{"formula": "GaCl₂⁻ + H₂O⁺ ion-pair channel of gas-phase GaCl₂(OH₂) under electron impact", "xc": "r2SCAN-D4//ωB97X-D3(BJ)", "remark": "not checked against measurements", "thermochemical threshold E_th(0 K) [eV]": 10.05}
{"formula": "gas-phase reaction [ZnCl(SH)]2 → 2 ZnCl(SH)", "xc": "ωB97M-V//PBE0-D3(BJ)", "remark": "not checked against measurements", "heat of dissociation at 298 K [kJ/mol]": 94.6, "reaction Gibbs energy, Δ_rG, at T = 298 K and p = 1 bar [kJ/mol]": 43, "reaction Gibbs energy, Δ_rG, at T = 500 K and p = 1 bar [kJ/mol]": 7, "reaction Gibbs energy, Δ_rG, at T = 700 K and p = 1 bar [kJ/mol]": -29}